hybrid DFT (HSE06) predicts that the yttrium gallium aluminum phosphide Y3GaAl3P7 in R3m, rhombohedral has a calculated band gap of 2.0 eV.
DFT (PBEsol) gives La4Cu4O4SSe3 in P4mm, tetragonal (-0.8% strain applied along the [110] axis) a mean electron mass of 0.57 m_e.
DFT-LDA gives Li3VO4 in P2/c (-1% uniaxial strain along [010]) a hole mass (harmonic mean over directions) of 1.374 m_e.
DFT (PBEsol) predicts that CaSF6 in C2/m, monoclinic has a median energy of the optical transitions of 8.478 eV.
PBEsol+SOC gives GdOH in R-3m, rhombohedral a hole mass (harmonic mean over directions) of 0.794 m_e, a largest spin moment on one atom of 6.734 μB and a largest orbital moment on one atom, in size of 0.018 μB.
DFT (PBEsol) predicts that the iron cobalt germanide FeCo2Ge in P4/mmm, tetragonal (biaxially strained by +0.8% in the (001) plane) has a net moment of 1.3 μB/atom. Experiment gives unstrained FeCo2Ge (Fm-3m) a saturation moment per atom of 1.39 μB (at 4.2 or 5 K).
hybrid DFT (HSE06) gives Sb3Te4 in P6_3/m, hexagonal an energy of formation of 0.1 eV/atom.
PET-OMAD-S (machine-learned potential) gives Ir2Cu3Al3 intermetallic in P3m1, trigonal a bulk modulus of 149 GPa.
hybrid DFT (HSE06) gives Ac2SeTeH2 in P-3m1 a density of 7.819 g/cm³, a mean distance to the nearest neighbour of 2.771 Å, a lattice constant a of 4.340 Å, a lattice constant c of 8.628 Å and a mean distance from the H site to its 3 nearest neighbours of 2.506 Å.
LAK gives the potassium manganese sulfide K2MnS2 in Ibam, orthorhombic (-1.5% strain applied along the [100] axis) a net moment of 1.0 μB/atom.
vdW-DF3-opt1 predicts that ZrMoSi in Pnma (+0.75% biaxial strain in the (001) plane) has a density of states within about 0.4 eV of the Fermi level of 0.488 states/eV per atom.
PET-OMAD-S (machine-learned potential) predicts that Bi3SbSe3 in P2_1/m, monoclinic has a shear modulus (Hill average) of 13.51 GPa, a Young's modulus (Hill average) of 34.43 GPa, a Poisson's ratio (Hill average) of 0.274, a longitudinal speed of sound in a polycrystal of 2.422 km/s, a transverse speed of sound in a polycrystal of 1.350 km/s and an elastic Debye temperature of 141.7 K.
MACE-MPA-0 (machine-learned potential) gives La4PTe2Se in P2/m, monoclinic a volume of 31 Å³/atom.
DFT-LDA predicts that Nb6CuAsP in P-6, hexagonal has a density of states within about 0.2 eV of the Fermi level of 0.902 states/eV per atom.
MACE-MPA-0+D3(BJ) (machine-learned potential) gives CaTe2O5 in C2/c, monoclinic an energy of formation of -1.9 eV/atom.
DFT (PBEsol) gives the radium cadmium phosphide RaCd2P2 in P-3m1, trigonal a hole mass (harmonic mean over directions) of 0.138 m_e.
DFT (r2SCAN) predicts that Y2HfTaZn12 in P-6m2 has a reflectance at 589 nm of 53.75 %, a refractive index at 589 nm of 2.656, an extinction coefficient at 589 nm of 3.099, a refractive index at 193 nm of 1.446 and an extinction coefficient at 193 nm of 2.410.
HSE12s predicts that Sc4PtAu2Ga intermetallic in R-3m, rhombohedral (at the lattice parameters of Sc4PtCu2Ga) has a density of states within about 0.2 eV of the Fermi level of 0.461 states/eV per atom.
PET-OMat-S (machine-learned potential) gives Hf2ReRh in P4/mmm a volume of 17 Å³/atom.
DFT (PBEsol) predicts that Cr2Pt3Cu in P4/mmm has a density of states within about 0.2 eV of the Fermi level of 0.820 states/eV per atom, a spin polarisation near the Fermi level of 17.20 % and a largest spin moment on one atom of 0.418 μB.
hybrid DFT (HSE06) predicts that Zr3PtNiAgAl3 in P-6, hexagonal (remark: without LO-TO splitting) has a top optical phonon of 340 cm-1.
DFT (PBEsol) gives the calcium hafnium lead oxide CaHfPb2O6 in F-43m, cubic a median energy of the optical transitions of 6.008 eV.
r2SCAN+D3(BJ) gives ZrSeTe in P3m1, trigonal a volume of 28 Å³/atom.
hybrid DFT (HSE06) predicts that CaGe4O9 in C2, monoclinic (biaxially strained by -1% in the (010) plane) has a calculated smallest direct gap of 5.199 eV.